When an O atom (bonded to 1 In, 1 Ga and 2 Zn; 3.44 Å from the defect) at an O vacancy holding two H (charge +2; as one H on metal and a hydroxyl; the missing O was bonded to 4 In; nearest metals In at 2.3 Å, In at 2.3 Å, In at 2.3 Å, In at 2.6 Å and Ga at 3.6 Å) in reduced-density amorphous InGaZnO$_{4}$ (ρ = 5.53 g cm⁻³) is calculated with r²SCAN (remark: not checked against measurements; a learned potential made the glass; without the cell's charged background, about 0.2 eV higher per unit of positive charge; with the core hole its sign may differ), the initial-state O 1s binding-energy shift (relative to its element's mean in the defect-free film) is 0.35 eV and the initial-state O 1s binding-energy shift (relative to the same atom without the defect) is 0.20 eV.
When an H atom (neighbours Ga at 1.60 Å (which has 3 O), Ga at 1.97 Å (4 O); nearest O at 2.30 and 2.52 Å) at an O vacancy holding one H (charge 0; as H on metal; the missing O was bonded to 3 Ga; nearest metals Ga at 1.8 Å, Ga at 1.9 Å, Ga at 2.3 Å, Zn at 3.1 Å and Zn at 3.2 Å) in a-GaZnO (Ga:Zn = 1:1) is calculated with HSE06 on r2SCAN geometries (remark: not checked against measurements; a learned potential made the glass; this form is never the stable one in HSE06), the isotropic ¹H hyperfine coupling is 5.4 MHz, the principal ¹H hyperfine value (smallest in size) is 3.4 MHz, the principal ¹H hyperfine value (middle in size) is 4.3 MHz and the principal ¹H hyperfine value (largest in size) is 8.5 MHz.
When the etch step (*N)2(*NH)Si(OH) + HF(g) + H2O(g) → (*N)2SiF(OH)···*NH2 + H2O(g) (HF adding across the Si-N back bond (to *NH), with H2O as the proton's relay) on (0001)-oriented β-Si$_{3}$N$_{4}$ covered by NH$_{2}$ and NH species at respective areal densities of 6.0 and 6.0 per nm² (lateral cell size: 1.50 nm²) is calculated with HSE06-D3(BJ)//r2SCAN+rVV10 with a CCSD(T) cluster correction (remark: not checked against measurements), the co-adsorption energy of both molecules before reaction (negative if bound) is -1.11 eV, the reaction energy (from the separated reactants to the separated products) is 0.78 eV and the reaction energy (from the separated reactants to the adsorbed products, before desorption) is 0.13 eV.
We ran PBEsol ΔSCF on r2SCAN+rVV10 geometries on a surface O atom (bonded to H and Si, and to Hf of the adsorbate; donating an H bond to O; 0.1 Å above the adsorbate-free surface's top heavy atom) beside the adsorbed product of the step O-Hf(NEtMe)3* + glycol → O-Hf(NEtMe)2(OCH2CH2OH)* + HNEtMe (earlier: Hf(NEtMe)4 binds at O-H and loses NEtMe as HNEtMe) on (101) face of alpha-cristobalite SiO$_{2}$ carrying 4.9 hydroxyls per square nanometre as single silanols (adsorbate coverage of 0.61 per nm²) (remark: its lab check passed, but had no case like this; the product may have lower forms) and found that its core-level O 1s binding energy (from the vacuum level of the adsorbate-free surface, calibrated to one measured line) is 538.58 eV and its core-level O 1s binding-energy shift (relative to the substrate's own line) is 0.64 eV.